First-principles data

* O/Ru(0001) at θ = 1/4 ML, hcp hollow sites, (2×2), band of the antisymmetric C-H stretch of CH3 bonded to In (4 modes per cell) at the reacting site after the step InMe3 → InMe2* + Me*, computational cell 1.0 nm² in area: r2SCAN+rVV10 (remark: not checked against measurements; the product may have lower forms) infrared intensity per cell for polarization perpendicular to the surface 7.9 km/mol
* O_i in amorphous InGaZnO₄ generated with a cooling rate of 3 K/ps, site-averaged value: HISS + transition-state theory with r2SCAN prefactors (remark: a learned potential made the glass; not checked against measurements; it may sooner change its charge at most sites; a lower hop is often missed) log₁₀ of the minimum-barrier O–O bond-hopping rate to another pair of O (per s), charge 0, at 100 °C -8.8, log₁₀ of the minimum-barrier O–O bond-hopping rate to another pair of O (per s), charge 0, at 250 °C -2.5, log₁₀ of the minimum-barrier O–O bond-hopping rate to another pair of O (per s), charge 0, at 400 °C 1.0
* α-quartz GeO₂ (P3₁21), pair made of an oxygen vacancy and a substitutional phosphorus impurity at the germanium site, charge -1, C1 symmetry, local vibrational mode: the 3rd highest of 7, mostly of atoms other than the defect's P, in a phonon gap: DFT (r2SCAN) squared amplitude of the normalised mass-weighted eigenvector on one O atom at a distance of 1.58 Å from the defect P 0.61, squared amplitude of the normalised mass-weighted eigenvector on one O atom at a distance of 1.59 Å from the defect P 0.10, proportion of the vibrational mode's kinetic energy localised on the phosphorus of the defect 0.09, mode KE fraction on one nearby Ge 0.07, squared amplitude of the normalised mass-weighted eigenvector on one O atom at a distance of 1.48 Å from the defect P 0.06, squared amplitude of the normalised mass-weighted eigenvector on one O atom at a distance of 1.55 Å from the defect P 0.02
* pristine Nb(110), ordered monolayer of the thiol C10H5F17S (R-SH → RS* + ½ H2, R = 1H,1H,2H,2H-perfluorodecyl), Γ = 3.26 molecules nm⁻², 1/cell: optB88-vdW on rev-vdW-DF2 geometries (remark: not checked against measurements) energy of reaction per attached molecule starting from the unfunctionalised substrate and the gas (negative if downhill) -3.79 eV
* alpha-Al2O3 (R-3c), Ga on Al's site next to interstitial O, in its lowest form at each charge: DD-r2SCAN (remark: not checked against measurements) P_min (q = -2, E_F at VBM), lowest principal value of the elastic dipole tensor P_ij (P > 0 for expansion) 6.1 eV, middle eigenvalue of the elastic dipole tensor, charge state -2, E_F at the valence band maximum (positive for lattice expansion) 31.5 eV, P_1 in the -2 charge state for E_F = E_v (elastic dipole principal values ordered P_1 ≥ P_2 ≥ P_3, positive for dilatation of the crystal) 33.8 eV
* CH₃N(CH₃)CH₂CH₂NCH₂* → CH₃N(CH₃)CH₂CH₂NCH* + H* on the Al-terminated Ni₂Al₃(101̄1) surface: optB88-vdW//rev-vdW-DF2 (remark: the same calculation in rev-vdW-DF2 missed its lab check) forward barrier E_a,fwd, referenced to the adsorbed reactant 0.71 eV, transition-state energy referenced to the vapour-phase reactant -2.53 eV
* hydroxylated monoclinic HfO₂(001) surface bearing 7.6 bridging OH per nm², reaction O-H* + (O)2SiCl2* → (O)3SiCl* + HCl (later ligand exchange; following O-H* + SiCl4 → O-SiCl3* + HCl and then O-H* + O-SiCl3* → (O)2SiCl2* + HCl; the grafted Si is bonded to three O of the surface), simulation box cross-sectional area: 1.06 nm2: r2SCAN+rVV10 pre-reaction HOMO level of the slab relative to E_vac -7.44 eV, position of the initial slab's lowest empty electronic state relative to E_vac -2.91 eV, vacuum-referenced highest occupied level of the reacted slab once any volatile product has desorbed -6.99 eV, E_LUMO − E_vac of the slab after reaction, with any gaseous byproduct removed -2.63 eV
* monoclinic ZrO2 (P21/c), C on O's site next to Nb on Zr's site, in its lowest form at each charge: hybrid DFT (HSE06) (remark: not checked against measurements) P_min (q = +3, E_F at VBM), lowest principal value of the elastic dipole tensor P_ij (P > 0 for expansion) -2.6 eV, middle eigenvalue of the elastic dipole tensor, charge state +3, E_F at the valence band maximum (positive for lattice expansion) 1.9 eV, P_1 in the +3 charge state for E_F = E_v (elastic dipole principal values ordered P_1 ≥ P_2 ≥ P_3, positive for dilatation of the crystal) 9.7 eV